triclinic Cr5(PO4)4 in P-1; HSE06; Λ_50 at 300 K (phonon BTE, HSE06) 34.2 nm; proportion of heat-carrying phonon scattering due to 4-phonon interactions at 300 K (Peierls-Boltzmann equation, HSE06 hybrid functional) 15.9 %
orthorhombic Sc2GaTe in Cmcm; HSE06; Λ_50 at 300 K (phonon BTE, HSE06) 28.2 nm; 4-phonon to total scattering rate ratio τ_4ph⁻¹/τ_tot⁻¹ for heat-carrying modes at 300 K (HSE06) 9.5 %
tavorite-type V(PO4)F; HSE06; Λ_50 at 300 K (phonon BTE, HSE06) 29.0 nm; proportion of heat-carrying phonon scattering due to 4-phonon interactions at 300 K (Peierls-Boltzmann equation, HSE06 hybrid functional) 10.4 %
cubic Mg3NiO4 in Pm-3m; HSE06; Λ_50 at 300 K (phonon BTE, HSE06) 198.7 nm; proportion of heat-carrying phonon scattering due to 4-phonon interactions at 300 K (Peierls-Boltzmann equation, HSE06 hybrid functional) 5.8 %
triclinic In5SnSb3Te in P1; HSE06; Λ_50 at 300 K (phonon BTE, HSE06) 151.9 nm; proportion of heat-carrying phonon scattering due to 4-phonon interactions at 300 K (Peierls-Boltzmann equation, HSE06 hybrid functional) 14.9 %
rhombohedral InCrF6 in R-3; HSE06; Λ_50 at 300 K (phonon BTE, HSE06) 16.4 nm; proportion of heat-carrying phonon scattering due to 4-phonon interactions at 300 K (Peierls-Boltzmann equation, HSE06 hybrid functional) 16.7 %
orthorhombic CrVO4 in Cmcm; HSE06; Λ_50 at 300 K (phonon BTE, HSE06) 74.4 nm; proportion of heat-carrying phonon scattering due to 4-phonon interactions at 300 K (Peierls-Boltzmann equation, HSE06 hybrid functional) 3.2 %
CrVO4-type TiPO4; HSE06; Λ_50 at 300 K (phonon BTE, HSE06) 37.4 nm; proportion of heat-carrying phonon scattering due to 4-phonon interactions at 300 K (Peierls-Boltzmann equation, HSE06 hybrid functional) 4.5 %
orthorhombic Y2GaP in Cmcm; HSE06; Λ_50 at 300 K (phonon BTE, HSE06) 31.0 nm; 4-phonon to total scattering rate ratio τ_4ph⁻¹/τ_tot⁻¹ for heat-carrying modes at 300 K (HSE06) 7.8 %
V2SiO5 in I41/amd; HSE06; Λ_50 at 300 K (phonon BTE, HSE06) 21.1 nm; proportion of heat-carrying phonon scattering due to 4-phonon interactions at 300 K (Peierls-Boltzmann equation, HSE06 hybrid functional) 5.6 %
rhombohedral CuGeAsSe in R3m; HSE06; Λ_50 at 300 K (phonon BTE, HSE06) 143.5 nm; proportion of heat-carrying phonon scattering due to 4-phonon interactions at 300 K (Peierls-Boltzmann equation, HSE06 hybrid functional) 13.4 %
rhombohedral LiSnP in R-3m; HSE06; Λ_50 at 300 K (phonon BTE, HSE06) 23.4 nm; proportion of heat-carrying phonon scattering due to 4-phonon interactions at 300 K (Peierls-Boltzmann equation, HSE06 hybrid functional) 7.9 %
orthorhombic SrGd2O4 in Pnma; HSE06; Λ_50 at 300 K (phonon BTE, HSE06) 10.0 nm; proportion of heat-carrying phonon scattering due to 4-phonon interactions at 300 K (Peierls-Boltzmann equation, HSE06 hybrid functional) 17.9 %
orthorhombic V2O3F in Cmcm; HSE06; Λ_50 at 300 K (phonon BTE, HSE06) 49.3 nm; proportion of heat-carrying phonon scattering due to 4-phonon interactions at 300 K (Peierls-Boltzmann equation, HSE06 hybrid functional) 4.0 %; HSE06 isotope effect P = κ_pure/κ_nat − 1 on the lattice thermal conductivity at 300 K 0.06 %
triclinic Cu3(PO4)2 in P-1; HSE06; Λ_50 at 300 K (phonon BTE, HSE06) 26.2 nm; proportion of heat-carrying phonon scattering due to 4-phonon interactions at 300 K (Peierls-Boltzmann equation, HSE06 hybrid functional) 15.9 %
monoclinic MnAsO4 in P21/c; HSE06; Λ_50 at 300 K (phonon BTE, HSE06) 10.4 nm; proportion of heat-carrying phonon scattering due to 4-phonon interactions at 300 K (Peierls-Boltzmann equation, HSE06 hybrid functional) 17.7 %